Simulation summary

FeMnGe (space group Pmmn), (010) surface, d_slab = 3.8 Å / HSE06 / calculated band gap 0.00 eV
CdSe (space group Fm-3m), Bi substituting for Se, 1 in 16 / r2SCAN / calculated gap between filled and empty levels 0.000 eV
In2Ni6C (space group Fm-3m), (111) surface, d_slab = 4.3 Å / HSE06 (remark: doubtful: it includes the strain energy of another functional's geometry) / surface energy 1.53 J/m²
GaCuLaMg (space group F-43m), Cd_Mg, 1/8 substitution / LDA / density of states within about 0.4 eV of the Fermi level 0.416 states/eV per atom
ScPd2Ni (space group P4/mmm), Cu substituting for Ni, 12.5% Cu / PBEsol / lattice constant a 3.901 Å / lattice constant c 3.775 Å / mean distance from the doped site to its 12 nearest neighbours 2.741 Å / change in volume per atom 0.216 %
AlAu3Pd (space group C2/m), (001) surface, d_slab = 18.4 Å / r2SCAN / surface energy 1.28 J/m²
B2 RuV (space group Pm-3m) / r2SCAN+rVV10 / calculated band gap 0.00 eV; vs observed: band gap = 0 eV (CsCl type, a metal, no gap)
Sn2V2NbS10 (space group P-3m1), Sb_Sn, 1/6 substitution / r2SCAN+D3(BJ) / density of states within about 0.4 eV of the Fermi level 0.444 states/eV per atom / spin polarisation near the Fermi level 62.06 % / net spin moment of the cell 7.55 μB / largest spin moment on one atom 1.309 μB
ZnCd3S3Te (space group Cm), Mn_Zn, 1/4 substitution / r2SCANh / calculated widest gap near the Fermi level 1.297 eV / calculated gap between filled and empty levels 1.297 eV / net spin moment of the cell 5 μB / largest spin moment on one atom 4.473 μB
NaBaHgBi (space group F-43m), (110) surface, 14.1 Å film / HSE06 / electron affinity 2.84 eV
ordered Hf0.75Ti0.25N (space group Cmmm) / HSE06 / density of states within about 0.4 eV of the Fermi level 0.278 states/eV per atom
TiRuPtAl (space group P4mm), (110) surface, 11.1 Å film / HSE06 (remark: doubtful: it includes the strain energy of another functional's geometry) / surface energy 1.71 J/m²
W2IrCo (space group P4/mmm), neutral Co vacancy, 32-atom cell, from the pure elements / PET-OMat-S (machine-learned potential) / formation energy 2.91 eV
HgPd (space group P213), (001) surface, d_slab = 7.8 Å / r2SCAN / density of states within about 0.2 eV of the Fermi level 0.344 states/eV per atom
SnTiS4 (space group P21/c) / PBEsol / density of states within about 0.4 eV of the Fermi level 0.416 states/eV per atom
Bi2AuY (space group P4/mmm), Pb_Bi, 1/16 substitution / optB88-vdW / density of states within about 0.4 eV of the Fermi level 0.480 states/eV per atom
SnPd4Mg5 (space group P4/mmm), (110) surface, d_slab = 8.8 Å / SevenNet-l3i5 (machine-learned potential) / surface energy 0.77 J/m²
Ag8Pd3 (space group C2/m) / mBEEF (remark: doubtful: it includes the strain energy of another functional's geometry) / formation energy -0.06 eV per atom
Al4Mn (space group I4/m), (110) surface, d_slab = 13.2 Å / PBEsol / magnetic moment 0.37 μB per atom
Ba4Zn2As2BiSb (space group Pm) / HSE06 / mean distance from Sb to its 2 nearest neighbours 2.740 Å / mean distance from Bi to its 2 nearest neighbours 2.783 Å
MgYHgTl (space group F-43m) / PBEsol / lowest optical phonon at the zone centre (negative if imaginary) 71.95 cm⁻¹
Si3Ge2Sn (space group Cm) / PET-OMat-S (machine-learned potential) / lowest optical phonon at the zone centre (negative if imaginary) 73.62 cm⁻¹
Li2Co3NbO8 (space group P63mc) / PBEsol / calculated widest gap near the Fermi level 0.746 eV / calculated gap between filled and empty levels 0.746 eV
VSr2N3 (space group C2/c), (001) surface, d_slab = 18.3 Å / HSE06 / calculated smallest direct gap 2.677 eV